| Crystal | Space group | Functional | Remark | Energy of mixing from GeSi2N4 and HfSi2N4 in the P21/m structure [meV/atom] |
|---|---|---|---|---|
| monoclinic GeHfN8Si4 | Pm, #6 | DFT-PBE | doubtful: it includes the strain energy of another functional's geometry | 30.69 |